DFT results

We ran transition-state theory on optB88-vdW//r2SCAN+rVV10 (no better than guessing on published processes) on the initial uptake of HfCl4 after the inhibitor pyridine (100 Pa; a layer with a one-molecule gap in each cell wherever it stays) on bare Cu(111) compared with AlN(0001) terminated on its top Al atoms by NH2 (three sites in four) and NH3 (one site in four) (precursor supplied at 10 Pa) (remark: r2SCAN+rVV10 missed its lab check on sticking probabilities; first steps on ideal surfaces, not a film's selectivity; the limits are for a further step that takes 1 s or no time; this approach missed its lab check on selectivity; uptake on Cu(111) is rough) and found that its log10 uptake-rate ratio, Cu(111) over AlN, at 150 °C (lower bound) is -8.0, its log10 uptake-rate ratio, Cu(111) over AlN, at 250 °C (lower bound) is -9.3, its log10 uptake-rate ratio, Cu(111) over AlN, at 350 °C (lower bound) is -9.6, its upper limit of log10 of the uptake rate on Cu(111) over that on AlN at 150 °C is 0.0, its upper limit of log10 of the uptake rate on Cu(111) over that on AlN at 250 °C is 0.3 and its upper limit of log10 of the uptake rate on Cu(111) over that on AlN at 350 °C is 0.9.